First-principles data

## TiNb2Ru3(110) in P4/mmm, 4.3 Å film
HSE06 results
remark: doubtful: it includes the strain energy of another functional's geometry
specific surface energy: 2.38 J/m2

## HfTi2C(100) in Cmmm, 9.2 Å film
r²SCAN+SOC results
specific surface energy: 1.98 J/m2

## Sr3CoC3N3(0001) in P63/m, 5.3 Å film
GAM results
remark: doubtful: it includes the strain energy of another functional's geometry
specific surface energy: 0.54 J/m2

## TiTe in Pnma, (100) surface, 10.1 Å film
PET-MAD-S 1.6 (machine-learned potential) results
specific surface energy: 1.39 J/m2

## Zr2Co2Sn(110) in Cmmm, 3.7 Å film
r2SCAN results
specific surface energy: 1.88 J/m2

## Ag2Cu7(001) in I4/mmm, 15.2 Å film
MEAM (force field) results
specific surface energy: 1.00 J/m2

## YNb2O6(010) in C2/m, 7.6 Å film
PBEsol results
specific surface energy: 0.83 J/m2

## YPd2Sn in Fm-3m, (110) surface, 9.5 Å film
r2SCAN results
specific surface energy: 1.06 J/m2